* Cu3In2AlO6 (C2/m): DFT-PBEsol (remark: doubtful) mean electronic dielectric constant ε∞ 5.497, isotropically averaged refractive index n(λ → ∞) 2.345
* ZnAl2 (P-3m1), Ga-on-Al substitution, -3% biaxial strain in the (0001) plane (cubic {111}), 12.5% Ga substitution: DFT-PBE lattice constant a 2.741 angstrom, lattice parameter c 7.186 angstrom, average nearest-neighbor distance at the 12-coordinate dopant site 2.817 angstrom, ΔV/V (per-atom volumes) 0.423 %
* B35 FeGe: DFT-PBE density of states within about 0.2 eV of the Fermi energy 0.765 states/eV per atom, electron spin polarization in an energy window around EF -45.39 %, largest atomic spin magnetic moment 1.443 Bohr magnetons [measured: ordered moment 1.67 μB (hexagonal, for Fe, 4.2 K)]
* Ti3CN2(10-10) surface (P-3m1), slab thickness = 10.4 Å: DFT-PBEsol mean distance to the closest neighbouring atom 2.005 angstrom, separation of the film's two opposite outermost atomic planes 9.131 angstrom, shortest interatomic contact 1.882 angstrom
* Al7BN8 (P3m1): PBE+D2 (remark: doubtful: it includes the strain energy of another functional's geometry) excess enthalpy over a mechanical mixture of P63mc AlN and P63mc BN 111.2 meV atom⁻¹
* Mo(110) surface (Im-3m), slab thickness = 20.1 Å: DFT (r2SCAN) density of states within about 0.2 eV of the Fermi energy 0.705 states/eV per atom
* V3CN2 (P-3m1), neutral C vacancy, 24-atom cell, μi = μi(pure element): DFT-PBE defect formation enthalpy ΔHf 0.00 eV
* Ga2AlN3 (Cm), C-on-N substitution (site 4 of 6), 5.56% C doping: DFT-PBE lattice constant a 11.79 angstrom, b lattice parameter 3.188 angstrom, lattice parameter c 7.592 angstrom, average nearest-neighbor distance at the 4-coordinate dopant site 1.972 angstrom, ΔV/V (per-atom volumes) 0.746 %
* Mo3B2 (P4/mbm), Ga-on-B substitution, 1/12 substitution: DFT (r2SCAN) lattice constant a 6.073 angstrom, lattice parameter c 3.167 angstrom, average nearest-neighbor distance at the doped site 2.136 angstrom, ΔV/V (per-atom volumes) 2.820 %
* fcc Au(111) surface, slab thickness = 9.4 Å: DFT-PBEsol density of states within about 0.2 eV of the Fermi energy 0.302 states/eV per atom
* Ni2AuAlSb2 (R3m): MACE-MPA-0 (machine-learned potential) wavenumber of the lowest-lying optical phonon at the Brillouin zone centre (negative if imaginary) 58.15 cm^-1
* NbMoS4 (Cm): revPBE density of states within about 0.2 eV of the Fermi energy 0.488 states/eV per atom
* InTiF4(110) surface (P-43m), slab thickness = 7.3 Å: DFT-PBE separation of the film's two opposite outermost atomic planes 5.836 angstrom
* AgCuSn (I4/mmm), (001) surface, 13.3 Å film: DFT (r2SCAN) density of states within about 0.2 eV of the Fermi energy 0.428 states/eV per atom
* Ca2Si3C (R32), neutral Ca vacancy (next to 4 C, 6 Ca and 10 Si), 24-atom cell, μi = μi(pure element): DFT-PBE defect formation enthalpy ΔHf 1.34 eV
* GeSi2 (P3m1): DFT-PBE theoretical minimum vertical band gap 1.101 eV
* Ca2N (R-3m): MACE-MPA-0 (machine-learned potential) ΔHf -0.79 eV per atom
* B2NP (R3m), (11-20) surface, 5.8 Å film: DFT-PBE surface energy -0.14 J/m²
* LiGeSi (R3m), (11-20) surface, 5.8 Å film: DFT-PBE density of states within about 0.2 eV of the Fermi energy 0.267 states/eV per atom
* CdZnAlGa3O8 (Cm): MACE-MPA-0 (machine-learned potential) bulk modulus 173 GPa
* MgCuAl2, (001) surface slab, around 14 angstroms thick, outermost aluminum swapped out for titanium: DFT (LDA) theoretical energy gap 0.00 eV
* TaZnB4 (Pmmm): DFT-PBEsol density of states within about 0.4 eV of the Fermi energy 0.166 states/eV per atom
* InAlO3 (C2/m): DFT (r2SCAN) (remark: doubtful: it includes the strain energy of another functional's geometry) ΔHf -2.59 eV per atom
* In2SbBi (P4mm): MACE-MPA-0 (machine-learned potential) (remark: doubtful: it includes the strain energy of another functional's geometry) ΔHf 0.02 eV per atom
* Cd4ZnS3Se2 (Cm), Cl substituting for S (site 1 of 3), 1 in 9: hybrid DFT (HSE06) theoretical widest DOS gap near the Fermi level EF 1.173 eV, theoretical electronic gap between occupied and empty levels 0.000 eV
* SrCdAl2Sb (P3m1): DFT-PBEsol density of states within about 0.4 eV of the Fermi energy 0.312 states/eV per atom
* orthorhombic GdScO3(001) surface, slab thickness = 10.9 Å: DFT (r2SCAN) (remark: doubtful: it includes the strain energy of another functional's geometry) surface energy 1.51 J/m²
* Hf2GeSiO8 (C2), neutral O vacancy (next to 1 Ge), 24-atom cell, μi = μi(pure element): DFT-PBEsol defect formation enthalpy ΔHf 3.78 eV
* W2MoReS8 (Pm): PBE+D3(BJ) volume 17.1 Å3/atom
* CaCu2O3 (Pmmn), Al-on-Cu substitution, 1/8 substitution: DFT-PBE density of states within about 0.4 eV of the Fermi energy 0.316 states/eV per atom
* Co2GaAl2 (P3m1), Zn-on-Al substitution (6-fold site), 1/12 substitution: DFT-PBEsol density of states within about 0.4 eV of the Fermi energy 0.741 states/eV per atom
* W2Mo2S3Se5 (P3m1): DFT-PBE theoretical widest DOS gap near the Fermi level EF 0.658 eV, theoretical electronic gap between occupied and empty levels 0.658 eV